- skutterudite RhSb3: B3LYP elastic modulus C33 172 GPa, elastic modulus C44 51.1 GPa, elastic modulus C66 51.1 GPa
- kesterite-type ZnCu2GeSe4: DFT-HSE06 E_form -0.50 eV/atom
- olivine-type ZnTm2S4: DFT-HSE06 E_form -1.92 eV/atom
- C15 Mo2Zr: DFT-r2SCAN a-axis lattice constant 7.597 Å [measured: a = 7.596 Å (C15)]
- scheelite-type SrMoO4 in I41/a: DFT-PBE a-axis lattice constant 5.465 Å, cell parameter along the c axis 12.194 Å [measured: a = 5.396, c = 12.023 Å (scheelite, 303 K, X-ray powder diffraction)]
- nickelphosphide (Ni3P): HSE06+D3 a-axis lattice constant 8.841 Å, cell parameter along the c axis 4.232 Å [measured: a = 8.954, c = 4.386 Å (tI32)]
- orthorhombic TaCaO2N in No. 26: DFT-r2SCAN E_form -2.67 eV/atom
- orthorhombic perovskite HfSrO3 in No. 62: optB88-vdW a-axis lattice constant 5.821 Å, b 8.192 Å, cell parameter along the c axis 5.785 Å [measured: a = 4.069 Å (perovskite, on the paper's own axes)]